First-principles data

We ran r²SCAN on Na6AsPS8 in Pm (-2% [001] uniaxial strain) and found that its longest center-to-vertex distance in the P coordination polyhedron is 2.045 Å and its mean transverse strain ε_trans is 0.845 %.
We ran r²SCAN on ordered In0.75Ga0.25P0.25As0.75 in Cm ((001) plane strained biaxially by -1%) and found that its longest center-to-vertex distance in the P coordination polyhedron is 2.580 Å and its (001) out-of-plane strain is 0.843 %.
We ran r²SCAN on ordered In0.75Ga0.25P in Amm2 ((001) plane strained biaxially by +2.25%) and found that its longest center-to-vertex distance in the P coordination polyhedron is 2.590 Å and its (001) out-of-plane strain is -2.362 %.
When Ba2Ge2AsP3 in C2 (-0.8% uniaxial strain along [001]) is calculated with HSE, the longest center-to-vertex distance in the P coordination polyhedron is 2.338 Å and the mean transverse strain ε_trans is 0.310 %.
We ran r²SCAN on ordered Ta0.25Nb0.75As0.5P0.5 in Cm ((001) plane strained biaxially by +1.5%) and found that its longest center-to-vertex distance in the P coordination polyhedron is 2.584 Å and its (001) out-of-plane strain is -1.217 %.
When C9H7P3 in P-1 ((001) plane strained biaxially by +2%) is calculated with HSE06+D3, the longest center-to-vertex distance in the P coordination polyhedron is 1.823 Å and the (001) out-of-plane strain is -1.741 %.
We ran HSE on Ga4Al3P2As5 in Imm2 (1 GPa) and found that its longest center-to-vertex distance in the P coordination polyhedron is 2.385 Å and its relative volume variation is -1.228 %.
We ran HSE on Mg2PN3 in Cmc21 (+2.4% uniaxial strain along [010]) and found that its longest center-to-vertex distance in the P coordination polyhedron is 1.680 Å and its mean transverse strain ε_trans is -0.772 %.
We ran r²SCAN on CaTiP2O8 in C2/m ((100) plane strained biaxially by +3.6%) and found that its longest center-to-vertex distance in the P coordination polyhedron is 1.561 Å and its (100) out-of-plane strain is -1.925 %.
We ran r2SCAN+D3(BJ) on Po3AsP in P2/c ((100) plane strained biaxially by +0.75%) and found that its longest center-to-vertex distance in the P coordination polyhedron is 3.198 Å.
We ran r²SCAN on TiSb3P in Pm (+3% [010] uniaxial strain) and found that its longest center-to-vertex distance in the P coordination polyhedron is 2.758 Å and its mean transverse strain ε_trans is -1.144 %.
When C2Cl4N3P in Cmcm (1 GPa) is calculated with HSE06+D3, the longest center-to-vertex distance in the P coordination polyhedron is 1.607 Å and the relative volume variation is -8.605 %.
We ran r²SCAN on Al7P6Sb in Cm (-0.75% uniaxial strain along [010]) and found that its longest center-to-vertex distance in the P coordination polyhedron is 2.396 Å and its mean transverse strain ε_trans is 0.183 %.
We ran GGA-PBEsol on Ga3In3P2Sb4 in Cm ((001) plane strained biaxially by -1.5%) and found that its longest center-to-vertex distance in the P coordination polyhedron is 2.606 Å and its (001) out-of-plane strain is 0.857 %.